{"compound": "an O vacancy in amorphous In-Ga-Zn oxide (In:Ga:Zn = 1:1:2)", "system": "mean over samples, Fermi level at the conduction band minimum, against ½O2", "method": "HSE06 hybrid DFT", "remark": "a learned potential made the glass; not checked against measurements", "E_form (q = +2, most stable site) [eV]": 2.40, "E_form (q = 0, most stable site) [eV]": 2.46}
{"compound": "scission of surface-bound CF3C(O)2CHC(O)O into surface-bound CF3C(O)O and CHC(O)O on Cu(111)", "method": "r²SCAN+rVV10//rev-vdW-DF2", "remark": "not checked against measurements", "surface reaction energy ΔE, each adsorbate in its own cell [eV]": -0.20}
{"compound": "gas-phase dissociative ionization e⁻ + IrCp(CO)(NMe3) → IrCp(CO)⁺ + NMe3 + 2 e⁻", "method": "r²SCAN-D4//ωB97X-D3(BJ)", "remark": "not checked against measurements", "thermochemical threshold at 0 K [eV]": 8.69}
{"compound": "clean Ru(0001)", "system": "reaction Hf(NMe2)4 → Hf(NMe2)3* + NMe2* (Hf(NMe2)4 = tetrakis(dimethylamido)hafnium) at a full inhibitor layer of 1,2,4-triazole (bound by triazole → C2H3N3*; 3.8 per nm²), 1.57 nm² supercell, gas pressure 10 Pa", "method": "transition-state theory on rev-vdW-DF2//r²SCAN+rVV10", "remark": "not checked against measurements; an unconfirmed saddle; the inhibitors move aside, over an unknown barrier; with estimated vibrations", "lg(k/s⁻¹) for the reaction starting from the adsorbed state, 250 °C": -3.8}
{"compound": "an extra Mo atom in amorphous Zr2Al2O7", "system": "charge +3, mean over cells", "method": "HSE06 on r²SCAN geometries", "remark": "not checked against measurements; a learned potential made the glass; a lower path may be missing; a saddle is unconfirmed", "effective migration barrier over 10 Å, measured from the lowest site [eV]": 5.85}
{"compound": "H2 adsorbed on Ir(111) precovered with 5.8 O per nm²", "system": "1.03 nm² cell", "method": "optB88-vdW//rev-vdW-DF2", "remark": "the same calculation in rev-vdW-DF2 missed its lab check on clean surfaces; a stray imaginary mode, so a lower structure may lie near; an adsorbed state may be short-lived; only a state on top of the layer, and a chemisorbed one may have been missed", "adsorption energy, with more negative values meaning stronger binding [eV]": 0.05}
{"compound": "CaTiO3 (perovskite, 8 f.u. cell, 3 La in place of Ca, 3 Al in place of Ti)", "system": "monodomain at 0 K and constant strain, one unstressed quasi-random configuration, SG P1, pseudocubic lattice parameters a ≤ b ≤ c", "method": "r²SCAN+rVV10 with PBEsol's Born charges and ε∞", "remark": "this method missed its lab check; the perovskite cell's tilts and polarity may come from its cation order; the cell is polar, so this may be a frozen ferroelectric's response; r2SCAN+rVV10 overestimates undoped CaTiO3's permittivity", "a-axis large-signal dielectric constant κ for a ±1 MV/cm field swing": 66.4, "P_ind at 1 MV/cm along the less polarizable of +a and −a [μC/cm²]": 5.71, "a-axis stored energy density U at 1 MV/cm for the stiffer polarity [J/cm³]": 2.75, "induced polarization P_ind (1 MV/cm, E ∥ a, softer sense) [μC/cm²]": 5.88, "energy-storage density W at E = 1 MV/cm (E ∥ a, softer sense) [J/cm³]": 2.85}
{"compound": "rhombohedral YOF", "space_group": "R-3m", "system": "C on F's site", "method": "r²SCAN with HSE06 band edges", "remark": "the host's gap may be too narrow", "(-2/-3) level relative to the valence band maximum [eV]": 4.93, "(-2/-3) level's depth below the conduction band minimum [eV]": 1.71}
{"compound": "OH-terminated amorphous SiO2 (4.1 OH nm⁻²)", "system": "reaction O-[C3H9Si]* + AlMe2(OiPr) → O-AlMe(OiPr)* + [C3H9Si]Me (AlMe2(OiPr) = isopropoxodimethylaluminium) at a full inhibitor layer of (dimethylamino)trimethylsilane (bound by SiMe3(NMe2) + H* → SiC3H9* + C2H7N; 2.8 per nm²), less one molecule per cell,, 1.45 nm² supercell, gas pressure 10 Pa", "method": "transition-state theory on HSE06-D3(BJ)//r²SCAN+rVV10", "remark": "not checked against measurements; one patch of a glass that a learned potential made; the slab has a lower form; with estimated vibrations", "common logarithm of the net per-site reaction rate in s⁻¹ at 150 °C, competition from other reactions ignored": -11.5, "common logarithm of the net per-site reaction rate in s⁻¹ at 250 °C, competition from other reactions ignored": -9.9, "common logarithm of the net per-site reaction rate in s⁻¹ at 350 °C, competition from other reactions ignored": -8.7}
{"compound": "RuAl", "space_group": "Pm-3m", "system": "free-standing 1.9 nm thick (110) film, 9 atomic layers, with 7.9 N atoms/nm² adsorbed in an ordered layer on the top face, 300 K, current along [001]", "method": "PBEsol on rescaled r²SCAN geometries", "remark": "not checked against measurements", "ballistic conductance per width G/W at -0.2 eV relative to the Fermi level [G₀/nm]": 26.7, "ballistic conductance per width G/W at -0.1 eV relative to the Fermi level [G₀/nm]": 27.4, "ballistic conductance per width G/W at +0.1 eV relative to the Fermi level [G₀/nm]": 23.1, "ballistic conductance per width G/W at +0.2 eV relative to the Fermi level [G₀/nm]": 20.4}
{"compound": "Σ3 (112)[1-10] symmetric tilt grain boundary in CsCl-type NiAl", "method": "RPBE", "remark": "not checked against measurements", "grain boundary energy [J/m2]": 0.356}
{"compound": "AsH3 on a β-Si3N4(0001) substrate with NH2 and NH areal densities of 6.0 and 6.0 nm⁻², respectively", "system": "molecular adsorption, coverage 0.67 nm⁻²", "method": "RPBE-D3//r²SCAN+rVV10", "remark": "not checked against measurements", "E_ad (negative values indicate attraction to the surface) [eV]": -0.26}